Computed values

Crystal; Space group; Theory; Result
Hf-Au-Ga compound Hf2AuGa2; P4/mbm; r2SCAN meta-GGA; "mean atoms-in-molecules (AIM) basin volume for Hf 15.4 Å3; mean atoms-in-molecules (AIM) basin volume for Au 24.6 Å3; mean atoms-in-molecules (AIM) basin volume for Ga 16.9 Å3"
CaRe3(OH)3S4·3H2O; P-3; r²SCAN+rVV10; "unsigned quadrupole coupling constant (QCC) of Re 541 MHz; frequency of the uppermost Re NQR line 161 MHz"
YAu4Zn6; P-6m2; r2SCAN meta-GGA; density of electronic states at εF 0.37 per eV per atom
Pd-Zn-In compound Pd8ZnIn2; C2/m; r2SCAN meta-GGA; "electric field gradient Vzz at Zn -1.57 ×10²¹ V/m²; asymmetry parameter of the electric field gradient at Zn 0.80; unsigned quadrupole coupling constant (QCC) of Zn 4.64 MHz; frequency of the uppermost Zn NQR line 1.27 MHz; electric field gradient Vzz at In -4.85 ×10²¹ V/m²; asymmetry parameter of the electric field gradient at In 0.40"
Hf-Rh-Ga compound HfRhGa2; Cmcm; r2SCAN meta-GGA; "Hf 5d orbital occupancy per atom 2.9; band center ε_5d − EF of occupied Hf states -2.45 eV; Rh 4d orbital occupancy per atom 8.3; band center ε_4d − EF of occupied Rh states -2.83 eV; Ga 4s orbital occupancy per atom 1.0; band center ε_4s − EF of occupied Ga states -7.22 eV"
potassium neptunium vanadium selenide (K3Np2VSe6); C2/m; HSE06 hybrid DFT; calculated bandgap energy 1.58 eV
Cs4InSbCl12; P4/mmm; r²SCAN+rVV10; "energy above the hull (EAH) 0.0 meV per atom; cohesive energy 3.14 eV atom⁻¹; density 3.65 g/cm^3; heat of formation with spin-orbit effects included -1.793 eV atom⁻¹"
zinc indium molybdenum oxide (ZnInMoO4); Imma; HSE06 hybrid DFT; calculated bandgap energy 1.61 eV
Ti-Zn-Al compound Ti3Zn2Al2; Immm; r2SCAN meta-GGA; "average Ti Bader charge 0.95 e; average Zn Bader charge -1.21 e; average Al Bader charge -0.22 e"
Ca-Au-Zn compound Ca2Au7Zn; P-4m2; r2SCAN meta-GGA; density of electronic states at εF 0.39 per eV per atom
MnSn2F6; P-3m1; r²SCAN+U+rVV10; electron effective mass m* 0.65 m0
Ba3ZnGe2O8; P-3m1; r²SCAN shifted to the HSE06 gap; "refractive index extrapolated to infinite wavelength 1.86; ε∞ 3.47; RI at 589 nm 1.89; birefringence Δn at long wavelengths 0.053; Δn(589 nm) 0.056; Abbe number 45"